DFT (PBEsol) run on ScGa3O6 (space group R3, no. 146) finished: electron band mass = 0.31 mₑ
LAK run on zinc blende copper monofluoride (remark: doubtful: it includes the strain energy of another functional's geometry) finished: formation enthalpy = -1.2 eV per atom
DFT (LDA) run on CuIn2Al3O8 (space group Cm) finished: formation enthalpy = -2.5 eV per atom
DFT (r2SCAN) run on In3AsSb2 (space group I-4m2) finished: formation enthalpy = -0.3 eV per atom
DFT (r2SCAN) run on ordered Sn0.5Si0.5O2 (space group F-43m, no. 216) finished: calculated energy band gap = 3.6 eV
DFT (PBEsol) run on VTiO4, two-dimensional (2D) nanosheet, -0.75% uniaxial strain in its plane, at right angles to a shortest lattice vector finished: lattice parameter a = 2.915 angstrom, b-axis lattice constant = 5.037 angstrom, average distance from each atom to its closest neighbor = 1.932 angstrom, thickness between the outermost atoms = 1.950 angstrom, minimum first-shell distance around Ti = 1.950 angstrom, maximum first-shell Ti–neighbour separation r_max = 1.962 angstrom
HSE06@PBE run on Ga2In2Se3Te, two-dimensional (2D) nanosheet finished: calculated energy band gap = 1.8 eV
DFT (PBE) run on K2Ge2PSb (space group P3m1, no. 156) (remark: without LO-TO splitting) finished: maximum zone-center phonon frequency (no LO-TO splitting) = 297 cm^-1
DFT (PBE) run on Mn2TiB6 (space group R-3m, no. 166) finished: magnetic moment per atom = 0.4 μ_B/atom
DFT (PBEsol) run on yttrium orthoniobate (space group P2_1, no. 4), at 1.5 GPa finished: maximum first-shell O–neighbour separation r_max = 2.378 angstrom, volume change = -1.089 %
PBEsol+U run on MnCaF4 (space group I4/mcm, no. 140), +2.4% biaxial strain in the (001) plane finished: magnetic moment per atom = 0.8 μ_B/atom
DFT (PBEsol) run on CaCu2Bi2 (space group P-3m1) finished: volumetric mass density = 8.112 g/cm³, average distance from each atom to its closest neighbor = 2.751 angstrom, lattice parameter a = 4.551 angstrom, c lattice constant = 6.678 angstrom, average nearest-neighbor distance at the 4-coordinate Cu site = 2.674 angstrom
hybrid DFT (HSE06) run on SnGeSe2 (space group Pmn21), -1.5% biaxial strain in the (010) plane finished: calculated minimum direct energy gap = 1.114 eV
DFT (PBEsol) run on CdVO3 (space group Cmmm) finished: formation enthalpy = -1.6 eV per atom
DFT (PBEsol) run on ordered Mg0.25Zn0.75Te (space group I-42m, no. 121) finished: cell volume per atom = 29 Å³/atom
PBE+D3 run on AlGa3In2N6 (space group Pm, no. 6) finished: hole effective mass (harmonic mean over directions) = 0.282 mₑ
DFT (PBE) run on InGaO3 (space group R32) finished: calculated minimum direct energy gap = 1.811 eV; vs measured: InGaO3 (β-Ga2O3 type, C2/m): band gap 3.3 eV (approximate)
SevenNet-0 (machine-learned potential) run on Al4Ni2RhRu (space group R-3m, no. 166) finished: isotropic shear modulus μ (Hill approximation) = 37.66 GPa, Young's modulus (Voigt–Reuss–Hill average) = 105.6 GPa, C11 = 246.3 GPa, C12 = 151.9 GPa, C13 = 139.3 GPa, C33 = 269.2 GPa
DFT (PBEsol) run on MnV (space group Pm-3m, no. 221), +3.6% shear strain between [001] and [110] finished: average distance from each atom to its closest neighbor = 2.415 angstrom, minimum first-shell distance around Mn = 2.415 angstrom, maximum first-shell Mn–neighbour separation r_max = 2.498 angstrom
DFT (r2SCAN) run on Ba3HfTi2O9 (space group Amm2) finished: formation enthalpy = -3.5 eV per atom
PBE+D3(BJ) run on ScSbI6 (space group R3, no. 146) finished: hole effective mass (harmonic mean over directions) = 0.964 mₑ
DFT (PBE) run on SnSi2O6 (space group C2, no. 5) finished: calculated minimum direct energy gap = 3.790 eV
vdW-DF-C09 run on PbSiCSn (space group R3m) finished: DOS within ~0.2 eV of E_F = 0.350 states/eV per atom, average electron speed at the Fermi level = 8.239 10⁵ m/s
DFT (PBEsol) run on AlScYN3 (space group C2/m, no. 12), at 6 GPa finished: calculated energy band gap = 0.2 eV
DFT (PBE) run on Ca3GeP (space group Pm-3m, no. 221) finished: Drude plasma energy ħω_p averaged over directions = 2.289 eV, product of resistivity and electron mean free path, averaged over directions = 21.30 10⁻¹⁶ Ω m², Poisson's ratio from the Hill-averaged bulk and shear moduli = 0.245, longitudinal acoustic velocity (polycrystalline average) = 5.221 km s⁻¹, v_t (polycrystal) = 3.034 km s⁻¹, Debye temperature (elastic) = 318.0 K
GFN1-xTB (tight binding) run on Cu4Cl3Br (space group P3m1), -1.2% uniaxial strain along [1-100] finished: energy relative to the unstrained structure = 0.360 meV atom⁻¹, σ (uniaxial, tension positive) = -0.435 GPa
SevenNet-l3i5 (machine-learned potential) run on AlCsSiO4 (space group P6_3, no. 173) finished: bulk modulus B_0 = 67 GPa; vs measured: AlCsSiO4 (ABW framework type zeolite, orthorhombic, Pna21): bulk modulus 42 GPa (298 K, third-order Birch-Murnaghan fit, synchrotron powder X-ray diffraction)
DFT (LDA) run on WSeTe (space group P-6m2, no. 187) (remark: doubtful) finished: ⟨ε_∞⟩ = 15.20, long-wavelength refractive index n_∞ averaged over polarisation directions = 3.899
PET-OMat-S (machine-learned potential) run on ordered FeSe0.25Te0.75 (space group P-6m2, no. 187) finished: bulk modulus B_0 = 31 GPa
DFT (PBEsol) run on AuCu3-type In3Y finished: bulk modulus B_0 = 63 GPa
LAK run on ScInN2 (space group P4/mmm) (remark: doubtful) finished: hole effective mass (harmonic mean over directions) = 0.548 mₑ
PBE+D3(BJ) run on AgBiPCl (space group Pmn21), -0.75% uniaxial strain along [100] finished: lattice parameter a = 4.037 angstrom, b-axis lattice constant = 10.70 angstrom, c lattice constant = 4.277 angstrom, volumetric mass density = 6.887 g/cm³, average distance from each atom to its closest neighbor = 2.553 angstrom, minimum first-shell distance around Bi = 2.710 angstrom